How well do first-principles methods describe η-TiNi3 (P63/mmc)?

Lattice constant a. Calculations give 5.035 Å with PBE0, 5.04 Å with r2SCAN+D4, 5.03 Å with r2SCANh, 5.1 Å with B3LYP, 4.988 Å with HSEsol, 5.107 Å with PBE, 5.037 Å with HSE06, 5.056 Å with r2SCAN, 5.035 Å with revTPSS, 5.175 Å with BLYP, 4.977 Å with LDA, 5.041 Å with OFR2, 5.033 Å with PBEsol and 4.959 Å with HSE06+D3. Measurements give 5.093 Å (DO24), 5.1 Å (D0_24) and 5.109 Å (η (hexagonal)).